First-principles data

The 193Ir Mössbauer spectrum of Y3IrGa3Ge2 (space group P-62m, no. 189) was studied in DFT-r2SCAN, where its isomer shift against Ir metal (Ir) equals 0.35 mm/s. Within r²SCAN+rVV10, NpO2(SeO3) (space group P2_1/m, no. 11) is found to have a hole mass (along b) of 32 m_e. Within r²SCAN+rVV10, C7H11N3O2S (space group P-1, no. 2) is found to have a mean Bader basin volume (C) of 8.4 Å³, a mean Bader basin volume (H) of 5.1 Å³, a mean Bader basin volume (O) of 14.9 Å³, a mean Bader basin volume (N) of 14.5 Å³ and a mean Bader basin volume (S) of 25.2 Å³. tungsten dioxide (space group P4_2/mnm, no. 136) was studied in DFT-HSE06, where its sizes of the largest moments within atomic spheres (W) equals 0.98 μB.